First-principles data

1. AgK$_{12}$Rb$_{12}$O$_6$Cl$_{11}$ in C2, no. 5, (130) surface: r2SCAN+rVV10 (remark: perhaps lowered by a distortion) surface energy γ 0.25 J/m2
2. MoAgO$_3$ in Pm-3m, no. 221, (211) surface: r2SCAN surface energy γ 1.01 J/m2
3. CuPb$_3$SiSe$_4$Br$_3$ in P6$_3$, no. 173, (11-20) surface: r2SCAN surface energy γ 0.22 J/m2
4. CuNi40IrTe32 in Pm, (001) surface: r2SCAN surface energy γ 0.14 J/m2
5. MnCa$_6$N$_5$ in P6$_3$/mcm, no. 193, (10-11) surface: r2SCAN (remark: may be polar) surface energy γ 1.09 J/m2
6. NiCu$_2$Si in I-4m2, no. 119, (213) surface, spin-unpolarized: r2SCAN surface energy γ 1.64 J/m2
7. Zr$_6$C$_5$O in C2/m, no. 12, (131) surface: r2SCAN surface energy γ 1.65 J/m2
8. NbBiCa$_2$O$_6$ in R3, no. 146, (10-14) surface: r2SCAN surface energy γ 0.92 J/m2
9. Ni$_2$V$_3$Si in Fd-3m, no. 227, (211) surface, spin-unpolarized: PBEsol surface energy γ 2.57 J/m2
10. Ir$_7$Ti in Fm-3m, no. 225, (111) surface: r2SCAN surface energy γ 2.54 J/m2
11. SrLaAlTiO6 in F-43m, (110) surface: r2SCAN surface energy γ 1.47 J/m2
12. In3TaO7 in C2221, (021) surface: r2SCAN (remark: perhaps lowered by a distortion) surface energy γ 0.93 J/m2
13. InSi$_{23}$ in Pm-3n, no. 223, (310) surface: r2SCAN surface energy γ 1.14 J/m2
14. RbGeCl$_3$ in Pna2$_1$, no. 33, (010) surface: r2SCAN+rVV10 surface energy γ 0.14 J/m2
15. W$_3$Zr$_2$Si in P6$_3$/mmc, no. 194, (10-10) surface: r2SCAN surface energy γ 2.60 J/m2
16. CoTc$_3$ in Pmmn, no. 59, (010) surface: r2SCAN surface energy γ 2.64 J/m2
17. Nb$_3$S$_4$ in P6$_3$/m, no. 176, (12-30) surface: r2SCAN+rVV10 surface energy γ 1.13 J/m2
18. Pt2GaSi3 in R3m, (01-15) surface: r2SCAN surface energy γ 1.13 J/m2
19. WSi$_2$ in C2/c, no. 15, (041) surface: r2SCAN surface energy γ 2.03 J/m2
20. Sn$_6$Sb$_4$OTe in Cm, no. 8, (001) surface: r2SCAN surface energy γ 0.28 J/m2
21. AlCoPt$_2$ in P4/mmm, no. 123, (111) surface: r2SCAN surface energy γ 1.72 J/m2
22. La$_2$Ca$_3$Ge$_5$ in Cmcm, no. 63, (010) surface: r2SCAN surface energy γ 0.60 J/m2
23. ScW2Mo in P3m1, (10-12) surface: r2SCAN surface energy γ 2.70 J/m2
24. Sc$_6$K$_2$Te$_9$ in P-3m1, no. 164, (10-10) surface: r2SCAN+rVV10 surface energy γ 0.60 J/m2